NiCu6Au12 (R-3, no. 148) was studied in DFT-r2SCAN, where its 3d-projected electron count per Ni site in the occupied bands equals 9.0, its occupied Ni 3d band centre relative to EF equals -0.97 eV, its 3d-projected electron count per Cu site in the occupied bands equals 9.8, its occupied Cu 3d band centre relative to EF equals -2.43 eV, its 5d-projected electron count per Au site in the occupied bands equals 9.7 and its occupied Au 5d band centre relative to EF equals -4.68 eV. Rb2CrAgH6 (P-3m1) was studied in DFT-r2SCAN, where its 4p-projected electron count per Rb site in the occupied bands equals 6.0, its VBM-referenced center of mass of the occupied Rb 4p partial DOS equals -10.77 eV, its 3d-projected electron count per Cr site in the occupied bands equals 4.9, its VBM-referenced center of mass of the occupied Cr 3d partial DOS equals -1.09 eV, its 4d-projected electron count per Ag site in the occupied bands equals 9.9 and its VBM-referenced center of mass of the occupied Ag 4d partial DOS equals -3.22 eV. HoMo6Se8 (R-3) was studied in DFT-r2SCAN, where its 5d-projected electron count per Ho site in the occupied bands equals 1.7, its 4d-projected electron count per Mo site in the occupied bands equals 5.2, its occupied Mo 4d band centre relative to EF equals -2.46 eV, its 4p-projected electron count per Se site in the occupied bands equals 4.4 and its occupied Se 4p band centre relative to EF equals -3.59 eV. NiH2P2O6·6H2O (P21/c, no. 14) was studied in r2SCAN+U+rVV10, where its 2p-projected electron count per O site in the occupied bands equals 5.0 and its VBM-referenced center of mass of the occupied O 2p partial DOS equals -3.61 eV.